DFT results

YMgSi [P-62m] by r2SCAN → resistivity times mean free path along worst axis 56.2 ×10⁻¹⁶ Ω m², spin polarisation of current 12 %
Mn3Rh [I4/mmm] by r2SCAN → resistivity times mean free path along worst axis 29.8 ×10⁻¹⁶ Ω m², spin polarisation of current -18 %
Pd2B [Pnnm] by r2SCAN → resistivity times mean free path along worst axis 22.3 ×10⁻¹⁶ Ω m²
Ta2Pd [P4/nmm] by r2SCAN → resistivity times mean free path along worst axis 14.6 ×10⁻¹⁶ Ω m²
Ti2FeIr9 [P4/mmm] by r2SCAN → resistivity times mean free path along worst axis 12.3 ×10⁻¹⁶ Ω m², spin polarisation of current -2 %
Y2Au3Al6 [P-62m] by r2SCAN → resistivity times mean free path along worst axis 26.3 ×10⁻¹⁶ Ω m²
LaNi2In2 [C2/m] by r2SCAN → resistivity times mean free path along worst axis 18.4 ×10⁻¹⁶ Ω m²
ScNiIn2 [I4/mmm] by r2SCAN → resistivity times mean free path along worst axis 12.5 ×10⁻¹⁶ Ω m²
CaAuGa3 [I4mm] by r2SCAN → resistivity times mean free path along worst axis 13.5 ×10⁻¹⁶ Ω m²
Mg3Zn11 [Immm] by r2SCAN → resistivity times mean free path along worst axis 11.0 ×10⁻¹⁶ Ω m²
VW6Mo5 [Immm] by r2SCAN → resistivity times mean free path along worst axis 10.6 ×10⁻¹⁶ Ω m²
Nb3PTe3 [P63/m] by r2SCAN → resistivity times mean free path along worst axis 65.0 ×10⁻¹⁶ Ω m²
Zr2NbIr9 [P4/mmm] by r2SCAN → resistivity times mean free path along worst axis 11.5 ×10⁻¹⁶ Ω m²
SrAuGa2Ge [Imm2] by r2SCAN → resistivity times mean free path along worst axis 23.4 ×10⁻¹⁶ Ω m²
Mg3Au2Sn [P4/mmm] by r2SCAN → resistivity times mean free path along worst axis 12.3 ×10⁻¹⁶ Ω m²
Ac2Rh [R-3m] by r2SCAN+rVV10 → resistivity times mean free path along worst axis 22.9 ×10⁻¹⁶ Ω m², spin polarisation of current -3 %
BaPt4Sn4 [P42/n] by r2SCAN → resistivity times mean free path along worst axis 36.0 ×10⁻¹⁶ Ω m²
CaAu3Si2 [C2/m] by r2SCAN → resistivity times mean free path along worst axis 30.1 ×10⁻¹⁶ Ω m²
Ba3Zn2Sn3 [Cmcm] by r2SCAN → resistivity times mean free path along worst axis 948 ×10⁻¹⁶ Ω m²
Ti3IrSe6 [R-3] by r2SCAN → resistivity times mean free path along worst axis 33.6 ×10⁻¹⁶ Ω m²
YV4Fe8 [I4/mmm] by r2SCAN → resistivity times mean free path along worst axis 24.8 ×10⁻¹⁶ Ω m², spin polarisation of current 55 %
Y2Pd3Zn [P63/mmc] by r2SCAN → resistivity times mean free path along worst axis 22.0 ×10⁻¹⁶ Ω m²
Ti3V4Mo2 [C2/m] by r2SCAN → resistivity times mean free path along worst axis 21.0 ×10⁻¹⁶ Ω m²
Ba4Se2BrCl [P2/m] by r2SCAN+rVV10 → resistivity times mean free path along worst axis 26.6 ×10⁻¹⁶ Ω m²
BaRhGe [P4/nmm] by r2SCAN+rVV10 → resistivity times mean free path along worst axis 69.8 ×10⁻¹⁶ Ω m², spin polarisation of current -16 %
Ba2GaSi [Amm2] by r2SCAN → resistivity times mean free path along worst axis 114 ×10⁻¹⁶ Ω m², spin polarisation of current 8 %
Sr4GaAl [P4/mmm] by r2SCAN → resistivity times mean free path along worst axis 81.5 ×10⁻¹⁶ Ω m², spin polarisation of current 1 %
W2PdPt3 [Pmm2] by r2SCAN → resistivity times mean free path along worst axis 23.2 ×10⁻¹⁶ Ω m²
Y2NiGe6 [Cmmm] by r2SCAN → resistivity times mean free path along worst axis 63.0 ×10⁻¹⁶ Ω m²
YMnAl4 [Pmma] by r2SCAN → resistivity times mean free path along worst axis 31.5 ×10⁻¹⁶ Ω m², spin polarisation of current -1 %
SrPt2As2 [P21/c] by r2SCAN → resistivity times mean free path along worst axis 40.4 ×10⁻¹⁶ Ω m²
BaMgAu2Al2 [P-3m1] by r2SCAN → resistivity times mean free path along worst axis 228 ×10⁻¹⁶ Ω m²